Relaxed structures from a DFT study of Sn on Al's site in Ga3AlAs4 (P-43m)

They can include metastable forms and reference structures, such as a clean host or a free molecule. Learned potentials proposed many of the starting structures, and made any amorphous part.

A periodic cell (Al5As24Ga18Sn, charge +1), relaxed in r2SCAN:
48
Lattice="-5.6712 -5.6712 5.6712 -5.6712 5.6712 5.6712 -5.6712 0 -11.3425" pbc="T T T"
As -7.078 1.413 -7.085
Ga -8.471 -2.801 -5.695
Al -5.665 0.002 -5.669
Ga -8.475 2.812 -5.639
As -7.079 -1.402 -4.25
As -9.923 1.411 -4.254
As -9.842 -4.173 -4.173
Ga -14.147 0.034 -2.863
Ga -2.873 -0.028 -2.871
Ga -11.361 -2.799 -2.802
Ga -8.503 0.002 -2.832
Ga -11.31 2.812 -2.808
Ga -5.67 2.833 -2.831
As -7.082 -4.244 -1.41
As -9.919 -1.402 -1.406
As -4.271 -1.414 -1.421
As -12.749 1.411 -1.405
As -7.09 1.423 -1.422
As -9.923 4.256 -1.406
Ga -8.508 -2.834 -0.002
Al -11.331 0.003 0.014
Al -5.686 0.003 -0.015
Sn -0.001 0.001 -0.002
Ga -8.508 2.825 -0.002
As -9.932 -4.244 1.408
As -12.745 -1.414 1.42
As -7.097 -1.402 1.404
As -9.925 1.423 1.421
As -4.266 1.41 1.403
As -7.094 4.256 1.404
As -1.502 -1.495 1.499
Ga -5.654 -2.798 2.798
Ga -8.513 0.002 2.83
Ga -11.346 2.833 2.828
Ga -5.706 2.811 2.804
Ga -14.143 -0.028 2.869
Ga -2.868 0.034 2.861
As -7.173 -4.172 4.171
As -9.937 -1.402 4.249
As -4.264 -1.412 4.262
As -7.091 1.411 4.251
Ga -8.54 2.812 5.635
Ga -8.546 -2.801 5.691
Al -11.351 0.002 5.668
Al -5.672 0.01 5.671
As -7.08 -1.413 7.079
As -9.936 1.414 7.084
As -9.842 -1.495 9.841

A periodic cell (Al5As24Ga18Sn, charge -1), relaxed in r2SCAN with forces of up to 0.12 eV/Å left:
48
Lattice="-5.6712 -5.6712 5.6712 -5.6712 5.6712 5.6712 -5.6712 0 -11.3425" pbc="T T T"
As -9.893 -1.435 -7.119
As -7.067 1.349 -7.096
Al -5.656 -0.021 -5.676
Ga -8.516 -2.839 -5.622
Ga -8.458 2.724 -5.646
As -12.705 -1.448 -4.302
As -4.289 1.433 -4.282
As -7.077 -1.386 -4.234
As -9.947 1.404 -4.235
As -9.824 -4.139 -3.987
Ga -14.129 -0.058 -2.859
Ga -2.922 -0.023 -2.873
Ga -11.389 2.877 -2.881
Ga -5.686 -2.821 -2.824
Ga -8.522 0.007 -2.823
Ga -11.367 -2.79 -2.741
As -7.081 -4.224 -1.357
As -4.26 -1.451 -1.408
As -9.944 -1.354 -1.358
As -12.787 1.432 -1.415
As -7.093 1.427 -1.428
As -9.921 4.218 -1.399
Sn -16.516 0.449 -0.49
Al -5.684 -0.016 -0.052
Ga -8.528 -2.797 0.016
Al -11.354 0.057 0.026
Ga -8.491 2.839 0.016
As -12.773 -1.404 1.408
As -7.104 -1.371 1.399
As -9.932 1.446 1.439
As -4.269 1.356 1.372
As -7.082 4.261 1.441
Ga -2.772 -0.047 2.748
Ga -11.36 -2.815 2.83
Ga -5.715 -2.825 2.83
Ga -8.535 0.004 2.841
Ga -5.703 2.713 2.783
Ga -14.129 -0.029 2.933
As -7.339 -4.127 4.149
As -4.098 3.954 4.088
As -9.993 -1.361 4.262
As -7.114 1.392 4.271
Al -5.629 -0.011 5.628
Ga -8.6 -2.78 5.692
Al -11.346 0.052 5.719
Ga -8.456 2.863 5.718
As -6.941 4.366 6.936
As -9.896 1.426 7.137

A periodic cell (Al5As24Ga18Sn, atomic moments summing to 0.4 μB), relaxed in r2SCAN:
48
Lattice="-5.6712 -5.6712 5.6712 -5.6712 5.6712 5.6712 -5.6712 0 -11.3425" pbc="T T T"
As -9.829 4.148 -7.176
As -7.069 1.408 -7.083
Sn -11.327 -5.65 -5.677
Ga -8.472 -2.796 -5.69
Al -11.339 0.022 -5.671
Al -5.651 0.009 -5.662
Ga -8.465 2.804 -5.639
As -12.746 -1.408 -4.262
As -7.075 -1.386 -4.253
As -9.922 1.416 -4.251
As -9.832 -4.15 -4.153
Ga -14.15 0.034 -2.852
Ga -2.869 -0.018 -2.864
Ga -11.361 -2.796 -2.795
Ga -5.672 -2.819 -2.842
Ga -8.501 0.005 -2.83
Ga -11.312 2.811 -2.802
As -7.081 -4.233 -1.408
As -9.924 -1.382 -1.401
As -4.267 -1.403 -1.416
As -12.751 1.417 -1.395
As -7.084 1.428 -1.424
As -9.921 4.265 -1.403
Ga -8.504 -2.807 -0.003
Al -11.328 0.014 0.025
Al -5.685 0.007 -0.017
Ga -8.503 2.84 0
As -9.922 -4.231 1.409
As -12.746 -1.401 1.422
As -7.091 -1.388 1.411
As -9.92 1.431 1.426
As -4.264 1.414 1.4
As -7.09 4.27 1.409
Ga -11.337 -2.819 2.841
Ga -5.653 -2.8 2.804
Ga -8.511 0.005 2.834
Ga -2.856 0.038 2.85
Ga -5.702 2.809 2.801
Ga -14.141 -0.019 2.873
As -7.182 -4.153 4.172
As -9.94 -1.383 4.258
As -4.259 -1.406 4.259
As -7.089 1.416 4.257
Ga -8.541 2.811 5.642
Ga -8.546 -2.794 5.695
Al -11.357 0.013 5.671
As -9.937 1.414 7.092
As -7.167 4.164 7.167

A periodic cell (Al11As48Ga36Sn, charge +1), relaxed in r2SCAN:
96
Lattice="5.6712 11.3425 5.6712 5.6712 5.6712 -11.3425 -5.6712 11.3425 -5.6712" pbc="T T T"
Ga 0.03 14.145 -14.141
As 1.419 15.597 -12.744
Ga 2.803 8.542 -11.311
Al 0.003 11.346 -11.341
Ga 2.845 14.173 -11.333
Al 0.004 17.017 -11.331
Ga 2.836 19.848 -11.335
As 4.254 9.941 -9.923
As 1.418 12.758 -9.926
As -1.414 15.596 -9.927
As 4.258 15.599 -9.926
As 1.42 18.432 -9.92
As 4.254 21.268 -9.924
Ga 2.801 5.7 -8.47
Ga -0.001 8.512 -8.503
Ga 5.643 8.544 -8.469
Ga 2.83 11.35 -8.497
Ga -2.798 11.371 -8.541
Ga 0.008 14.182 -8.512
Ga 5.662 14.17 -8.51
Ga 2.837 17.01 -8.507
Ga 5.666 19.847 -8.506
Ga 2.835 22.678 -8.505
As 4.255 7.089 -7.075
As 1.416 9.925 -7.085
As 7.093 9.936 -7.074
As -1.403 12.76 -7.088
As 4.254 12.759 -7.083
As 1.417 15.597 -7.09
As 7.074 15.596 -7.088
As 4.253 18.43 -7.091
As 1.414 21.264 -7.091
As 7.079 21.276 -7.093
As 4.247 24.093 -7.079
Ga 2.84 2.841 -5.672
Al 0.002 5.674 -5.668
Ga 2.831 8.511 -5.663
Sn -5.67 11.343 -5.67
Al 0.012 11.345 -5.667
Al 5.663 11.343 -5.666
Ga 8.47 14.143 -5.698
Ga -2.798 14.215 -5.699
Ga 2.832 14.178 -5.675
Al 0.006 17.014 -5.68
Al 5.659 17.012 -5.673
Ga 2.835 19.849 -5.679
Ga -2.798 8.474 -5.641
As 1.416 7.087 -4.253
As -1.401 9.925 -4.252
As 4.252 9.926 -4.254
As 1.421 12.761 -4.251
As 4.252 15.594 -4.257
As 1.426 18.421 -4.265
As 7.076 18.429 -4.256
As 4.263 21.263 -4.266
As 7.077 12.75 -4.245
As -4.171 12.845 -4.17
As 9.842 15.514 -4.171
As -1.403 15.608 -4.25
Ga 0.031 2.871 -2.868
Ga -0.027 19.814 -2.873
Ga -2.832 5.67 -2.832
Ga 2.846 5.678 -2.841
Ga 0.01 8.501 -2.826
Ga 5.667 8.506 -2.839
Ga -2.8 11.314 -2.801
Ga 2.836 11.339 -2.834
Ga 0.007 14.176 -2.835
Ga 5.663 14.178 -2.837
Ga 2.838 17.007 -2.836
As 1.5 21.185 -1.501
As 1.42 4.269 -1.417
As -1.417 7.087 -1.417
As 4.259 7.087 -1.417
As 1.417 9.927 -1.413
As -1.408 12.766 -1.408
As 4.251 12.759 -1.418
As 1.419 15.596 -1.417
As 7.076 15.591 -1.408
As -1.417 18.42 -1.416
As 4.263 18.422 -1.423
Al 0.002 5.68 0.001
Ga 2.833 8.499 -0.008
Al 0 11.339 0
Al 5.67 11.341 -0.013
Ga 2.837 14.176 -0.004
Al -0.001 17.002 -0.001
As 1.417 7.089 1.418
As 4.254 9.925 1.403
As 1.409 12.764 1.409
As 7.087 12.757 1.405
As 4.25 15.606 1.408
As 1.415 18.421 1.415
Ga 2.83 5.668 2.83
Ga 2.802 11.313 2.803
As 4.174 12.842 4.173

A periodic cell (Al5As24Ga18Sn, charge +1), relaxed in HSE06:
48
Lattice="-5.6712 -5.6712 5.6712 -5.6712 5.6712 5.6712 -5.6712 0 -11.3425" pbc="T T T"
As -7.078 1.413 -7.085
Ga -8.471 -2.801 -5.695
Al -5.665 0.002 -5.669
Ga -8.475 2.812 -5.639
As -7.079 -1.402 -4.25
As -9.923 1.411 -4.254
As -9.842 -4.173 -4.173
Ga -14.147 0.034 -2.863
Ga -2.873 -0.028 -2.871
Ga -11.361 -2.799 -2.802
Ga -8.503 0.002 -2.832
Ga -11.31 2.812 -2.808
Ga -5.67 2.833 -2.831
As -7.082 -4.244 -1.41
As -9.919 -1.402 -1.406
As -4.271 -1.414 -1.421
As -12.749 1.411 -1.405
As -7.09 1.423 -1.422
As -9.923 4.256 -1.406
Ga -8.508 -2.834 -0.002
Al -11.331 0.003 0.014
Al -5.686 0.003 -0.015
Sn -0.001 0.001 -0.002
Ga -8.508 2.825 -0.002
As -9.932 -4.244 1.408
As -12.745 -1.414 1.42
As -7.097 -1.402 1.404
As -9.925 1.423 1.421
As -4.266 1.41 1.403
As -7.094 4.256 1.404
As -1.502 -1.495 1.499
Ga -5.654 -2.798 2.798
Ga -8.513 0.002 2.83
Ga -11.346 2.833 2.828
Ga -5.706 2.811 2.804
Ga -14.143 -0.028 2.869
Ga -2.868 0.034 2.861
As -7.173 -4.172 4.171
As -9.937 -1.402 4.249
As -4.264 -1.412 4.262
As -7.091 1.411 4.251
Ga -8.54 2.812 5.635
Ga -8.546 -2.801 5.691
Al -11.351 0.002 5.668
Al -5.672 0.01 5.671
As -7.08 -1.413 7.079
As -9.936 1.414 7.084
As -9.842 -1.495 9.841

A periodic cell (Al5As24Ga18Sn, net moment 1 μB), relaxed in HSE06:
48
Lattice="-5.6712 -5.6712 5.6712 -5.6712 5.6712 5.6712 -5.6712 0 -11.3425" pbc="T T T"
As -9.829 4.148 -7.176
As -7.069 1.408 -7.083
Sn -11.327 -5.65 -5.677
Ga -8.472 -2.796 -5.69
Al -11.339 0.022 -5.671
Al -5.651 0.009 -5.662
Ga -8.465 2.804 -5.639
As -12.746 -1.408 -4.262
As -7.075 -1.386 -4.253
As -9.922 1.416 -4.251
As -9.832 -4.15 -4.153
Ga -14.15 0.034 -2.852
Ga -2.869 -0.018 -2.864
Ga -11.361 -2.796 -2.795
Ga -5.672 -2.819 -2.842
Ga -8.501 0.005 -2.83
Ga -11.312 2.811 -2.802
As -7.081 -4.233 -1.408
As -9.924 -1.382 -1.401
As -4.267 -1.403 -1.416
As -12.751 1.417 -1.395
As -7.084 1.428 -1.424
As -9.921 4.265 -1.403
Ga -8.504 -2.807 -0.003
Al -11.328 0.014 0.025
Al -5.685 0.007 -0.017
Ga -8.503 2.84 0
As -9.922 -4.231 1.409
As -12.746 -1.401 1.422
As -7.091 -1.388 1.411
As -9.92 1.431 1.426
As -4.264 1.414 1.4
As -7.09 4.27 1.409
Ga -11.337 -2.819 2.841
Ga -5.653 -2.8 2.804
Ga -8.511 0.005 2.834
Ga -2.856 0.038 2.85
Ga -5.702 2.809 2.801
Ga -14.141 -0.019 2.873
As -7.182 -4.153 4.172
As -9.94 -1.383 4.258
As -4.259 -1.406 4.259
As -7.089 1.416 4.257
Ga -8.541 2.811 5.642
Ga -8.546 -2.794 5.695
Al -11.357 0.013 5.671
As -9.937 1.414 7.092
As -7.167 4.164 7.167

A periodic cell (Al5As24Ga18Sn, charge -1), relaxed in HSE06 with forces of up to 0.22 eV/Å left:
48
Lattice="-5.6712 -5.6712 5.6712 -5.6712 5.6712 5.6712 -5.6712 0 -11.3425" pbc="T T T"
As -7.071 1.335 -7.108
Al -11.304 -0.007 -5.706
Al -5.657 -0.024 -5.681
Ga -8.525 -2.842 -5.627
Ga -8.452 2.715 -5.646
As -12.563 4.411 -4.446
As -7.083 -1.389 -4.246
As -9.956 1.413 -4.227
As -9.832 -4.143 -3.985
Ga -14.141 -0.057 -2.854
Ga -2.924 -0.027 -2.871
Ga -11.422 2.884 -2.894
Ga -5.683 -2.811 -2.825
Ga -8.52 0.009 -2.828
Ga -11.375 -2.787 -2.741
As -7.072 -4.22 -1.359
As -4.246 -1.462 -1.394
As -9.943 -1.352 -1.361
As -12.791 1.423 -1.41
As -7.094 1.428 -1.425
As -9.937 4.207 -1.413
Sn -16.496 0.472 -0.512
Al -5.679 -0.018 -0.053
Ga -8.522 -2.795 0.014
Al -11.357 0.052 0.03
Ga -8.5 2.841 0.013
As -9.959 -4.239 1.387
As -12.778 -1.404 1.413
As -7.094 -1.374 1.4
As -4.262 1.341 1.382
As -9.934 1.444 1.443
As -7.085 4.253 1.443
Ga -2.759 -0.079 2.736
Ga -11.358 -2.814 2.831
Ga -5.713 -2.832 2.832
Ga -8.525 0.005 2.842
Ga -5.701 2.708 2.786
Ga -14.132 -0.027 2.94
As -4.104 3.952 4.1
As -7.343 -4.13 4.155
As -4.232 -1.431 4.227
As -9.992 -1.355 4.263
As -7.117 1.397 4.283
Ga -8.607 -2.78 5.697
Al -11.351 0.048 5.726
Ga -8.432 2.879 5.747
As -7.043 -1.439 7.042
As -9.896 1.425 7.129

A periodic cell (Al5As24Ga18Sn, charge +1), relaxed in DD-RSH-CAM:
48
Lattice="-5.6712 -5.6712 5.6712 -5.6712 5.6712 5.6712 -5.6712 0 -11.3425" pbc="T T T"
As -7.074 1.409 -7.082
Ga -8.471 -2.802 -5.695
Al -5.666 0.003 -5.668
Ga -8.475 2.811 -5.64
As -7.075 -1.398 -4.255
As -9.927 1.406 -4.257
As -9.845 -4.177 -4.177
Ga -14.147 0.033 -2.864
Ga -2.873 -0.029 -2.871
Ga -11.361 -2.799 -2.802
Ga -8.503 0.001 -2.833
Ga -11.31 2.812 -2.808
Ga -5.67 2.833 -2.832
As -7.078 -4.248 -1.407
As -9.923 -1.398 -1.401
As -4.276 -1.409 -1.416
As -12.744 1.406 -1.402
As -7.086 1.419 -1.419
As -9.928 4.261 -1.401
Ga -8.508 -2.835 -0.003
Al -11.331 0.004 0.014
Al -5.686 0.004 -0.014
Ga -8.508 2.825 -0.003
As -9.936 -4.248 1.405
As -12.741 -1.41 1.415
As -7.093 -1.398 1.4
As -9.928 1.419 1.417
As -4.27 1.406 1.4
As -7.089 4.26 1.4
As -1.498 -1.491 1.494
Ga -5.654 -2.798 2.798
Ga -8.513 0.001 2.83
Ga -11.345 2.833 2.828
Ga -5.706 2.812 2.803
Ga -14.143 -0.029 2.869
Ga -2.868 0.033 2.861
As -7.169 -4.176 4.174
As -9.942 -1.397 4.254
As -4.269 -1.407 4.267
As -7.087 1.406 4.255
Ga -8.54 2.812 5.634
Sn -5.672 -5.669 5.67
Ga -8.546 -2.802 5.691
Al -11.352 0.003 5.669
Al -5.673 0.011 5.671
As -7.076 -1.409 7.074
As -9.94 1.41 7.08
As -9.846 -1.49 9.846

A periodic cell (Al5As24Ga18Sn, net moment 1 μB), relaxed in DD-RSH-CAM:
48
Lattice="-5.6712 -5.6712 5.6712 -5.6712 5.6712 5.6712 -5.6712 0 -11.3425" pbc="T T T"
As -9.834 4.152 -7.171
As -7.065 1.404 -7.08
Sn -11.328 -5.649 -5.676
Ga -8.472 -2.797 -5.69
Al -11.34 0.023 -5.67
Al -5.651 0.01 -5.661
Ga -8.465 2.803 -5.639
As -12.742 -1.404 -4.266
As -7.07 -1.382 -4.258
As -9.926 1.412 -4.255
As -9.836 -4.154 -4.157
Ga -14.15 0.033 -2.852
Ga -2.869 -0.019 -2.864
Ga -11.361 -2.796 -2.795
Ga -5.672 -2.819 -2.842
Ga -8.501 0.004 -2.83
Ga -11.311 2.811 -2.802
As -7.076 -4.237 -1.404
As -9.929 -1.377 -1.396
As -4.272 -1.399 -1.411
As -12.747 1.413 -1.392
As -7.08 1.424 -1.421
As -9.926 4.27 -1.397
Ga -8.504 -2.808 -0.003
Al -11.328 0.015 0.026
Al -5.685 0.009 -0.017
Ga -8.503 2.84 0
As -9.926 -4.236 1.406
As -12.741 -1.397 1.417
As -7.086 -1.384 1.406
As -9.924 1.426 1.422
As -4.268 1.41 1.397
As -7.086 4.274 1.405
Ga -11.336 -2.819 2.84
Ga -5.653 -2.8 2.804
Ga -8.511 0.004 2.834
Ga -2.856 0.036 2.85
Ga -5.702 2.809 2.801
Ga -14.141 -0.021 2.873
As -7.178 -4.157 4.175
As -9.944 -1.378 4.263
As -4.264 -1.401 4.265
As -7.085 1.412 4.26
Ga -8.541 2.81 5.642
Ga -8.546 -2.795 5.694
Al -11.357 0.015 5.671
As -9.941 1.41 7.088
As -7.162 4.168 7.163

A periodic cell (Al5As24Ga18Sn, charge -1), relaxed in DD-RSH-CAM:
48
Lattice="-5.6712 -5.6712 5.6712 -5.6712 5.6712 5.6712 -5.6712 0 -11.3425" pbc="T T T"
As -7.072 1.337 -7.096
Al -11.295 -0.007 -5.716
Al -5.654 -0.021 -5.677
Ga -8.524 -2.843 -5.626
Ga -8.459 2.716 -5.64
As -4.287 1.43 -4.282
As -7.078 -1.385 -4.247
As -9.958 1.402 -4.227
As -9.834 -4.144 -3.986
Ga -14.137 -0.053 -2.856
Ga -2.923 -0.034 -2.872
Ga -11.411 2.884 -2.892
Ga -5.687 -2.816 -2.826
Ga -8.521 0.004 -2.824
Ga -11.382 -2.786 -2.741
As -7.077 -4.226 -1.358
As -4.257 -1.458 -1.395
As -9.949 -1.355 -1.358
As -12.788 1.428 -1.413
As -7.09 1.425 -1.426
As -9.936 4.21 -1.402
Sn -16.498 0.473 -0.509
Al -5.681 -0.016 -0.053
Ga -8.522 -2.794 0.016
Al -11.356 0.058 0.025
Ga -8.494 2.838 0.016
As -12.773 -1.4 1.403
As -7.092 -1.369 1.399
As -4.27 1.344 1.381
As -9.935 1.441 1.439
As -7.076 4.262 1.435
Ga -2.76 -0.067 2.737
Ga -11.359 -2.813 2.828
Ga -5.712 -2.83 2.833
Ga -8.53 0.002 2.843
Ga -5.709 2.708 2.789
Ga -14.132 -0.036 2.938
As -4.106 3.959 4.099
As -7.34 -4.132 4.156
As -4.223 -1.432 4.222
As -9.995 -1.359 4.267
As -7.117 1.389 4.285
Ga -8.605 -2.779 5.703
Al -11.345 0.053 5.721
Ga -8.438 2.876 5.737
As -6.901 4.401 6.902
As -7.033 -1.433 7.034
As -9.895 1.428 7.131
